Simulation summary

Compound; System; Theory; Si-F distance (bond that the reaction forms) [Å]; Si-F Mayer bond order (bond that the reaction forms)
post-reaction complex for the gas-phase ligand metathesis GaF₃ + SiCl₄ → GaClF₂ + SiCl₃F; calculated as a singlet; ωB97X-D3(BJ); 1.63; 0.96
the product complex of the gas-phase ligand exchange GaHF2 + SiH4 → GaH2F + SiH3F; singlet; ωB97X-D3(BJ); 1.66; 0.86